Calculated properties

- ZrNbAl6 in C2/m: GGA-PBEsol volume 16.4 Å³ per atom